Calculated properties

When a nearest-neighbor S<sub>O</sub>–H<sub>i</sub> pair in monoclinic HfO<sub>2</sub> in P2<sub>1</sub>/c (on the O site with 3 Hf neighbours at a mean 2.08 Å, net spin 1 μB at charge +2 and 0 μB at charge +1) is calculated with DD-r2SCAN (remark: it has rearranged away from the named sites; one charge is never the lowest (negative U); such values missed their lab check), the vertical emission energy if radiative (electron capture at charge +2) is 3.29 eV and the vertical photoionization energy (electron release from charge +1) is 5.94 eV.
We ran DD-r2SCAN on a nearest-neighbor Mg<sub>Si</sub>–P<sub>C</sub> pair in 4H-SiC in P6<sub>3</sub>mc (on the quasi-cubic site of C and the quasi-cubic site of Si, net spin 3 μB at charge +2 and 2 μB at charge +1) (remark: the spin is unsure; such values missed their lab check) and found that its vertical emission energy if radiative (electron capture at charge +2) is 2.86 eV and its vertical photoionization energy (hole release from charge +2) is 0.64 eV.
When a nearest-neighbor Ge<sub>Si</sub>–Te<sub>Si</sub> pair in diamond cubic Si (net spin 1 μB at charge +1 and 0 μB at charge 0) is calculated with HISS (remark: depends on the cell's size; such values missed their lab check), the vertical emission energy if radiative (electron capture at charge +1) is 0.10 eV, the vertical photoionization energy (electron release from charge 0) is 0.13 eV, the vertical emission energy if radiative (hole capture at charge 0) is 1.29 eV and the vertical photoionization energy (hole release from charge +1) is 1.32 eV.
When a nearest-neighbor Sc<sub>Al</sub>–V<sub>Al</sub> pair in wurtzite AlN (net spin 2 μB at charge +1 and 3 μB at charge 0, in a metastable form at charge 0) is calculated with DD-r2SCAN (remark: the spin is unsure; may be a broken-symmetry spin state; the pair isn't bound at some charges; such values missed their lab check), the vertical emission energy if radiative (electron capture at charge +1) is 4.54 eV, the vertical photoionization energy (electron release from charge 0) is 5.75 eV, the vertical emission energy if radiative (hole capture at charge 0) is 0.90 eV and the vertical photoionization energy (hole release from charge +1) is 2.11 eV.
When the C<sub>O</sub> defect in monoclinic ZrO<sub>2</sub> (on the O site with 3 Zr neighbours at a mean 2.09 Å, net spin 1 μB at charge +5 and 0 μB at charge +4, in a metastable form at charge +4) is calculated with HSE06 hybrid DFT (remark: it has rearranged away from the named sites; one charge is never the lowest (negative U); such energies were too low in their lab check), the vertical emission energy if radiative (electron capture at charge +5) is 1.01 eV and the vertical photoionization energy (electron release from charge +4) is 4.37 eV.
When the C<sub>O</sub> defect in α-Al<sub>2</sub>O<sub>3</sub> (net spin 1 μB at charge +5 and 0 μB at charge +4, in a metastable form at charge +4) is calculated with HISS (remark: it has rearranged away from the named sites; one charge is never the lowest (negative U); the same atoms are lower as another defect; an unsure charge correction; such values missed their lab check), the vertical emission energy if radiative (electron capture at charge +5) is 5.55 eV and the vertical photoionization energy (hole release from charge +5) is 3.90 eV.